Simulation summary

| Compound | Case | Functional | Remark | Log10 of the prefactor of the reaction from the adsorbed state in s⁻¹ (250 °C) | Log10 of the rate constant of the reaction from the adsorbed state in s⁻¹ (250 °C) |
|---|---|---|---|---|---|
| clean Ru(0001) | reaction [C3H4F3S]* + Hf(NMe2)4 → NMe2* + [C3H4F3S]Hf(NMe2)3 (Hf(NMe2)4 = tetrakis(dimethylamido)hafnium) at a full inhibitor layer of CF3C2H4SH (bound by CF3C2H4SH → C3H4SF3* + ½ H2; 5.7 per nm²), less one molecule per cell,, in-plane cell area 1.57 nm², pressure of the gas 10 Pa | transition-state theory on r2SCAN+rVV10 | not checked against measurements; a surface atom is drawn up, over an unknown barrier; from a constrained structure, not a true saddle; the reference layer relaxed to a lower form; with estimated vibrations | 8.6 | -42.0 |
| amorphous HfO2 with 6.7×10¹⁴ OH/cm² | reaction O-H* + HfCpCl3 → O-HfCl3* + CpH (HfCpCl3 = trichloro(cyclopentadienyl)hafnium) at a full inhibitor layer of (dimethylamino)trimethylsilane (bound by SiMe3(NMe2) + H* → SiC3H9* + C2H7N; 2.5 per nm²), in-plane cell area 1.19 nm², pressure of the gas 10 Pa | transition-state theory on r2SCAN+rVV10 | not checked against measurements; one patch of a glass that a learned potential made; with estimated vibrations | 10.7 | -3.9 |
| clean Cu(111) | reaction [C5H7O2]* + Ru(tmm)(CO)3 → [C5H7O2]Ru(tmm)(CO)2* + CO (Ru(tmm)(CO)3 = tricarbonyl(trimethylenemethane)ruthenium) at a full inhibitor layer of acetylacetone (enol) (bound by Hacac → C5H7O2* + ½ H2; 2.7 per nm²), in-plane cell area 1.48 nm², pressure of the gas 10 Pa | transition-state theory on r2SCAN+rVV10 | not checked against measurements; from a constrained structure, not a true saddle; with estimated vibrations | 12.6 | -7.3 |
| TiN (100), bare | reaction [C5H7N2]* + Ru(tmm)(CO)3 → [C5H7N2]Ru(tmm)(CO)2* + CO (Ru(tmm)(CO)3 = tricarbonyl(trimethylenemethane)ruthenium) at a full inhibitor layer of 1,3-dimethylimidazol-2-ylidene (bound by IMe → C5H7N2* + ½ H2; 3.4 per nm²), less one molecule per cell,, in-plane cell area 1.78 nm², pressure of the gas 10 Pa | transition-state theory on r2SCAN+rVV10 | not checked against measurements; from a constrained structure, not a true saddle; with estimated vibrations | 11.3 | -24.9 |
| clean W(110) | reaction MoO2(acac)2 → C10H13MoO6* + H* (by C-H scission; MoO2(acac)2 = bis(acetylacetonato)dioxomolybdenum) at a full inhibitor layer of aniline (bound by aniline → C6H6N* + ½ H2; 2.7 per nm²), in-plane cell area 1.48 nm², pressure of the gas 10 Pa | transition-state theory on r2SCAN+rVV10 | not checked against measurements; with estimated vibrations | 13.1 | -11.9 |
| clean Mo(110) | reaction [C6H13S]* + Mo(CO)6 → [C6H13S]Mo(CO)5* + CO at a full inhibitor layer of hexanethiol (bound by HexSH → C6H13S* + ½ H2; 5.9 per nm²), in-plane cell area 1.54 nm², pressure of the gas 10 Pa | transition-state theory on r2SCAN+rVV10 | not checked against measurements; from a constrained structure, not a true saddle; the top may be a constrained point on the way into the layer; with estimated vibrations | 9.4 | -45.5 |
| dried amorphous SiO2, with strained, exposed Si and 1.4 free OH per nm² | reaction O-H* + Hf(MeCp)2Me(OMe) → O-Hf(MeCp)2(OMe)* + CH4 (Hf(MeCp)2Me(OMe) = methoxo(methyl)bis(methylcyclopentadienyl)hafnium), 1.45 nm² cell, gas at 10 Pa | transition-state theory on r2SCAN+rVV10 | this method missed its lab check on sticking probabilities; one patch of a glass that a learned potential made; the slab has a lower form; with estimated vibrations | 12.9 | -4.0 |
| clean Co(0001) | reaction Co(CO)3(NO) → Co(CO)2(NO)* + CO*, in-plane cell area 0.84 nm², pressure of the gas 10 Pa | transition-state theory on r2SCAN+rVV10 | this method missed its lab check on sticking probabilities | 12.9 | 11.9 |
| model of the native oxide film on cobalt, wurtzite CoO(0001) with bridging OH at a surface density of 5.7 nm⁻² | reaction [C6H6N]* + Ru(tmm)(CO)3 → [C6H6N]Ru(tmm)(CO)2* + CO (Ru(tmm)(CO)3 = tricarbonyl(trimethylenemethane)ruthenium) at a full inhibitor layer of aniline (bound by aniline + OH* → C6H6N* + H2O; 3.6 per nm²), in-plane cell area 1.40 nm², pressure of the gas 10 Pa | transition-state theory on r2SCAN+rVV10 | not checked against measurements; from a constrained structure, not a true saddle; with estimated vibrations | 13.0 | -28.4 |